First-principles data

compound  system  method  remark  largest displacement of a host atom (in the cell, from all its O atoms together) [Å]  strain energy of the host lattice (in the cell, from all its O atoms together) [eV]
atomic O on the Si-terminated MnP-type RhSi(011) surface  axes b < a < c, the most weakly bound atom of an adsorbed layer of 10.1 O atoms/nm² (8 per cell), with the others left on the surface, most stable site  rev-vdW-DF2  the layer reconstructs the surface, and other reconstructions may be lower; metastable, as a structure with a displaced host atom lies over 1 eV lower  2.18  7.89